DFT results

Calculations on the reaction O-TaCl4* + H → O-TaCl3* + HCl (ligand's removal by a hydrogen atom; following O-H* + TaCl5 → O-TaCl4* + HCl; the grafted Ta is bonded to one O and one OH of the surface) on (101)-oriented alpha-cristobalite SiO2 with a silanol number of 4.9 OH/nm2 (all single silanols) (cell area 1.63 nm²) with RPBE//r²SCAN+rVV10 (remark: not checked against measurements) yield a ΔE‡ relative to the adsorbed reactants of 0.11 eV, a TS energy relative to isolated reactants of 0.15 eV, an Ea,rev (from adsorbed products) of 0.77 eV and an overall energy barrier including desorption (largest rise from any state to a subsequent one) of 0.15 eV.
Calculations on a 5-atom titanium cluster supported on bare β-Mo2N(001) (energetically preferred 3D or upright adsorption geometry) with DFT-PBEsol yield a closest Ti···Ti contact within the cluster of 2.46 Å, a min. distance to a surface nitrogen atom of 1.92 Å, a total Bader charge of the cluster of 2.57 e, a total Hirshfeld spin moment of the cluster of 0.0 μB and a cluster adhesion energy referenced to the unrelaxed gas-phase cluster in its supported shape (positive means bound) of 15.09 eV.
With rev-vdW-DF2, we obtain for the reaction N(CH3)2* → CH3NCH2* + H* on Ru/Si-terminated CsCl-type RuSi(110) a TS C···H distance (bond cleavage) of 1.55 Å, a magnitude of the TS imaginary frequency with the slab atoms held fixed of 736 cm⁻¹, a total net Bader charge of the adsorbed species in the TS geometry of -0.74 e and a ZPE correction to Ea,fwd of -0.13 eV.
With ωB97M-V//PBE0-D3(BJ), we obtain for the gas-phase reaction Co(CF3)(CO)4 → Co(CF3)(CO)3 + CO (remark: this method missed its lab check; a ground state's spin is unsure) a DH_298 (bond dissociation enthalpy) of 117.6 kJ/mol, a free energy change ΔG for the reaction at 298 K, 1 bar of 65 kJ/mol, a free energy change ΔG for the reaction at 500 K, 1 bar of 29 kJ/mol and a free energy change ΔG for the reaction at 700 K, 1 bar of -7 kJ/mol.
With r²SCAN-D4//PBE0-D3(BJ), we obtain for the gas-phase reaction SiH3(NMe2) → SiH(NMe2) + H2 a ΔrH(298 K) of 155.9 kJ/mol.
With PBE0-D3(BJ)/SMD//B3LYP-D4 with 12 explicit outer waters, we obtain for the reaction [AsO2(OH)2]⁻ + H2O2 ⇌ [AsO2(HO2)(OH)]⁻ + H2O in aqueous solution (ligand, in any protonation state: peroxide) (remark: not checked against measurements, and ωB97M-V/SMD's mean absolute error on binding constants is 1.8 log units) a log10(Keq) at T = 25 °C of -3.0.
With DFT-PBEsol, we obtain for Sn_3 on single-layer WSe2 (lowest total energy among the structures sampled, no cluster-surface reaction) (remark: the same calculation in r2SCAN+rVV10 missed its lab check) an Eb = [n E_adatom/slab − E_cluster/slab − (n − 1) E_slab]/n of 1.35 eV and a dissociation energy for loss of one atom as an isolated adatom of 2.07 eV.
Calculations on V_Si at the Ni/Si-terminated L1_2 Ni3Si(111) surface (unreconstructed surface) with DFT-PBEsol (remark: not checked against measurements; its lowest form is Ni vacancy plus Ni on Si's site) yield an E_f,eff (300 °C, stoichiometric bulk reference) of 1.75 eV.
With r²SCAN+rVV10, we obtain for acetylacetone (enol) adsorbed on bare Pd(111) (coverage 0.95 per nm², intact) (remark: this method missed its lab check) an adsorption energy, defined as E(adsorbate/surface) − E(surface) − E(free adsorbate) of -1.63 eV.
With PBE0-D3(BJ) on r²SCAN+rVV10 geometries, we obtain for one NO molecule in hydrogenated amorphous silicon carbonitride (SiCN:H) with 39% H (modelled as Si36N22C28H54) (at one cell's lowest site, centred 2.24 Å from the nearest atom of the undisturbed glass, closest contact N to H 2.24 Å) (remark: not checked against measurements; the glass is a bond-switching model; the search can miss sites where the gas takes an electron or reacts) a dissolution energy (referenced to the free gas, negative if favorable) of -0.19 eV.
Calculations on a surface Si atom (bonded to H and 3 Si, and to B of the adsorbate; 0.1 Å below the adsorbate-free surface's top heavy atom) beside intact adsorbed BH3 on H-terminated Si(100)-(2×1) (one H per dimer atom) (at a coverage of 0.85/nm²) with r²SCAN on r²SCAN+rVV10 geometries yield an atoms-in-molecules (AIM) charge on Si in the ground state of 0.59 e and a Bader charge of Si with the core hole (hole charge included) of -0.69 e.
With TASK on r²SCAN geometries, we obtain for zinc-blende SiC (3C, F-43m) with 6.25% B substitution on the C sublattice (3.0×10²¹ dopants/cm³) (neutral dopants on a regular lattice, r2SCAN cell of the dopant-free crystal, SOC off) (remark: not checked against measurements) a ΔEC on doping, lowest sublevel of the split edge of 0.116 eV, a spectral weight of the lowest level of the split conduction band edge of 67 %, an E(2nd-lowest split CBM level, doped) − E_CBM(undoped) of 0.181 eV and an unfolded spectral weight of the second-lowest component of the split conduction band minimum of 33 %.
With r²SCAN+rVV10, we obtain for the 180° domain boundary on (10-10) in wurtzite AlN (zigzag 180° wall with IDB* atomic structure, -2% biaxial strain ⊥ Ps) (remark: this method missed its lab check) an expansion across the domain wall of 2 pm.
With scalar-relativistic ωB97M-V, we obtain for an isolated neutral Mg–Br atom pair (ΔE = E_pair − ΣE_atom, lowest electronic state identified) (remark: not checked against measurements) an interatomic potential at 1.2 Å of 36.30 eV, an interatomic potential at 1.3 Å of 24.73 eV, an interatomic potential at 1.4 Å of 16.27 eV, an interatomic potential at 1.5 Å of 10.14 eV, an interatomic potential at 1.6 Å of 5.776 eV and an interatomic potential at 1.8 Å of 0.662 eV.
Calculations on the reaction MoCp2H2 → C10H11Mo* + H* (by C-H scission; MoCp2H2 = bis(cyclopentadienyl)dihydridomolybdenum) on bare Cu(111) (0.88 nm² cell) with r²SCAN+rVV10 (remark: this method missed its lab check on barriers) yield an energy barrier with respect to the adsorbed state of 0.70 eV and an ETS relative to the separated reactants of -0.73 eV.
Calculations on the gas-phase dissociative electron attachment e⁻ + BBr3(SMe2) → BBr2(SMe2) + Br⁻ with PBE0-D3(BJ)//ωB97X-D3(BJ) (remark: not checked against measurements) yield a thermodynamic threshold energy at 0 K of 0.59 eV.
Calculations on Cu/Ru(0001) (single adatom, 1.5% biaxial compression) with RPBE (remark: the same calculation in r2SCAN+rVV10 missed its lab check on metal adatoms) yield an energy of adsorption from the free atom (negative for stable adsorption) of -2.767 eV.
With B3LYP-D4/C-PCM, we obtain for the first intermediate in the aqueous cleavage of the Si-Si bond of Si(OH)3-SiH2OH (a cluster model of silicon) by HF2⁻ (3 further explicit waters, etchant at 1 mol/L, associative path; at this point: adduct) a length of the Si–Si bond to the leaving group of 2.361 Å, a length of the new Si-F bond of 1.788 Å and an angle of the new bond relative to the bond to the leaving group of 88 °.
With harmonic transition-state theory on optB88-vdW//rev-vdW-DF2, we obtain for the reaction Al(CH3)3* + RhF6* → Al(CH3)3F* + RhF5* on Rh(111) (remark: the same calculation in rev-vdW-DF2 missed its lab check on barriers; a lower minimum lies just before the saddle; only an estimate, as no saddle converged; further bonds break past the saddle) a log10 of the forward rate constant in s⁻¹ at 200 °C, per site at unit coverages of 13.0, a log10 of the forward rate constant in s⁻¹ at 300 °C, per site at unit coverages of 13.1 and a log10 of the forward rate constant in s⁻¹ at 400 °C, per site at unit coverages of 13.1.
Calculations on a Ti atom occupying an In lattice site neighboring an O self-interstitial in cubic diindium trioxide (charge 0, spin 1/2, on the In site with 6 O at a mean 2.19 Å, about C1 symmetry, nucleus: O with 1 Ti at 1.85 Å, 1 O at 2.04 Å and 1 In at 2.15 Å, part of the defect and with the most spin) with r²SCAN on HSE06 geometries (remark: this charge is never the stable one; in a test radical the isotropic part was over 25% off the all-electron value) yield a Fermi contact hyperfine coupling a_iso of ¹⁷O of -78.1 MHz and an electron–nuclear dipolar coupling constant T for ¹⁷O (A∥ = A_iso + 2T) of -82.8 MHz.
With ωB97M-V//ωB97X-D3(BJ), we obtain for the gas-phase dissociation MoCl(CO)3⁺ → MoCl(CO)2⁺ + CO (remark: not checked against measurements; a ground state's spin is unsure) a dissociation energy at 0 K of 1.33 eV.
Calculations on a Zn atom (neighbours O at 1.91, 1.97, 2.03, 2.09 and 2.47 Å; nearest metal In at 2.91 Å; 4.85 Å from the defect) at an O vacancy (charge +1; the missing O was bonded to 2 In and 1 Ga; nearest metals In at 1.7 Å, Ga at 1.8 Å, In at 2.5 Å, Ga at 2.9 Å and Zn at 3.0 Å) in amorphous In-Ga-Zn oxide (In:Ga:Zn = 2:3:1) with LAK on r²SCAN geometries (remark: a learned potential made the glass; this form is never the stable one in HSE06) yield a s-orbital spin population in the atom's PAW sphere of 0.004 electrons, a p-projected spin density integrated over the atomic PAW sphere of 0.004 electrons and a net spin of d character in the atom's projector augmented-wave sphere of 0.002 electrons.
With scalar-relativistic ωB97M-V, we obtain for an isolated neutral Ne–Na atom pair (CM-frame energies, classical scattering off the repulsive wall of the lowest electronic state found) (remark: not checked against measurements) a σMT(E = 100 eV) of 2.26 Å², a σMT(E = 300 eV) of 1.05 Å², a σMT(E = 1000 eV) of 0.438 Å² and a σMT(E = 3000 eV) of 0.172 Å².
With optB88-vdW//rev-vdW-DF2, we obtain for the reaction CH3N(CH)NH* → CH3N(CH)N* + H* on Pt(111) (remark: not checked against measurements) a reaction energy for separately adsorbed reactants and products of 0.27 eV.
Calculations on Si substituting for Ni at the (101) twin boundary in MnP-type NiSi (substituting on the most compressed Ni site, one antisite atom per 1.01 nm²) with DFT-r2SCAN (remark: not checked against measurements) yield a segregation energy from substitutional solution in the NiSi bulk (negative when the solute is bound) of -0.69 eV.
Calculations on lanthanum-doped zinc blende Al0.67Sc0.33N, 4.17 at.% on the cation sublattice (stress-free, Al30Sc16La2N48 SQS supercell, one configuration) with HSE06 on r²SCAN+rVV10 geometries (remark: not checked against measurements) yield a ΔE relative to wurtzite of 124.8 meV per formula unit.
With DFT-PBEsol, we obtain for rutile TiO2 with 1 Si for Ti in 8 formula units (stress-free, space group C2/m, the ideal rutile cell's axes a ≤ b) (remark: the same calculation in PBEsol on the r2SCAN+rVV10 structure missed its lab check) an optical dielectric constant along the a axis of 6.61, a high-frequency relative permittivity ε∞ in the b direction of 6.61 and an optical dielectric constant along the c axis of 7.98.
With RPBE//rev-vdW-DF2, we obtain for the reaction CCO* → C2* + O* on Mo(110) (remark: not checked against measurements) a reaction energy for separately adsorbed reactants and products of -1.98 eV.
Calculations on P–O bond cleavage in PO(OH)2-OPO(OH)2 (a cluster model of phosphosilicate glass) by OH⁻ in aqueous solution (extra explicit H2O: 3, etchant: 1 mol/L, mechanism: dissociative) with ωB97M-V/SMD//B3LYP-D4 (remark: this method missed its lab check) yield a gas-phase electronic term ΔE‡_gas of the Gibbs energy of activation at 25 °C of 80.9 kJ/mol, a ΔΔG‡_solv (continuum model, 25 °C) of 43.9 kJ/mol, a zero-point energy contribution to the Gibbs free energy of activation at 25 °C of -5.6 kJ/mol, a thermal enthalpy term ΔH‡_therm of the Gibbs energy of activation at 25 °C of 5.4 kJ/mol and an entropic barrier −TΔS‡ at 25 °C of -13.8 kJ/mol.
Calculations on an O atom (bonded to 2 In, 1 Ga and 1 Zn; 3.92 Å from the defect) at interstitial H (charge -1; as a hydroxyl; nearest metals In at 2.6 Å, In at 2.6 Å, In at 2.8 Å, Zn at 3.1 Å and In at 3.2 Å) in amorphous mixed oxide of indium, gallium and zinc in the atomic proportions 2:2:1 with HSE06 on r²SCAN geometries (remark: such values missed their lab check; a learned potential made the glass; metals trap two of the electrons, and in HSE06 such forms are almost never as stable as charge +1; includes a lasting rearrangement of the glass; the sign means little, as η is near 1) yield a ¹⁷O C_Q of 3.20 MHz.
With r²SCAN on HSE06 geometries, we obtain for B at an interstitial site in zinc blende Si0.5Ge0.5 (an ordered alloy, charge 0, spin 1/2, about Cs symmetry, nucleus: Si with 4 Ge at 2.37 to 2.40 Å, 5.5 Å from the atom with the most spin, mean of 2 alike) (remark: this charge is never the stable one; the isotropic part lacks core polarization) a Si-29 contact hyperfine constant of -22.3 MHz and an anisotropic HF interaction constant b for ²⁹Si (defined by A∥ = a + 2b) of -1.46 MHz.
Calculations on Si(OH)(OtBu)3 adsorbed on hydroxylated α-Al2O3(0001), with 15.3 bridging OH per nm² (undissociated, 0.73 molecules/nm²) with r²SCAN+rVV10 yield a Bader net charge on the adsorbed molecule or its fragments of -0.04 e and an adsorbate-induced shift of the vacuum level of 0.11 eV.